the Hf-Fe-Ga compound HfFeGa [Amm2, no. 38] was studied in r²SCAN, where its log moment slope with log volume equals 1.36 and its hydrostatic bulk modulus equals 138 GPa.
the barium magnesium selenide BaMgSe2 [Cmcm, no. 63] was studied in r²SCAN+rVV10 shifted to the HSE06 gap, where its onset of direct absorption at 1 per μm equals 3.65 eV, its calculated onset above band gap equals 0.88 eV, its onset of direct absorption at 10 per μm equals 4.31 eV, its direct absorption at 589 nm equals 0.00 per μm and its efficiency of an ideal solar cell 0.5 μm thick by direct absorption equals 1.1 %.
Within r²SCAN, the Pt-Au-Zn compound PtAu4Zn5 [P4/mmm, no. 123] is found to have a mean Bader charge (Pt) of -0.76 e, a mean Bader charge (Au) of -0.60 e and a mean Bader charge (Zn) of 0.63 e.
Within r²SCAN, CrFe2Ni [I-4m2] is found to have an elastic constant (C11) of 206 GPa, an elastic constant (C12) of 147 GPa, an elastic constant (C13) of 113 GPa, an elastic constant (C33) of 235 GPa, an elastic constant (C44) of 100 GPa and an elastic constant (C66) of 141 GPa.
the calcium magnesium telluride Ca3MgTe4 [Cmmm, no. 65] was studied in r²SCAN+rVV10, where its bulk modulus equals 44 GPa.
Within r²SCAN, SrTiAsF [P4/nmm] is found to have a site moments (Ti) of 1.11 μB.
the magnesium manganese titanium oxide MgMn3TiO8 [P1, no. 1] was studied in r²SCAN+U, where its distance to the next valence band of its spin equals 0.10 eV.
the calcium magnesium bromide CaMg2Br6 [C2/m, no. 12] was studied in r²SCAN with spin–orbit coupling, where its valence spin splitting equals 0.00 meV, its valence spin splitting coefficient α equals 0.00 eV Å, its conduction spin splitting equals 0.00 meV and its conduction spin splitting coefficient α equals 0.00 eV Å.
Within r²SCAN, the Sc-Ru-Pt compound Sc4Ru3Pt [R-3m, no. 166] is found to have an interband ε2 (0.5 eV) of 30, an interband ε2 (0.75 eV) of 11, an interband ε2 (1 eV) of 16, an interband ε2 (1.25 eV) of 12, an interband ε2 (1.5 eV) of 15 and an interband ε2 (2 eV) of 12.
Within r²SCAN+rVV10, K2H4TeO6 [C2/c, no. 15] is found to have a volume of 13 Å³/atom.
Within r²SCAN, the La-Ni-Ga compound La2Ni2Ga [P4/mbm, no. 127] is found to have a formation energy of -0.4 eV/atom.
Rb2Ag2NpSe4 [C2/m] was studied in r²SCAN+rVV10, where its magnetic moment equals 0.0 μB/atom.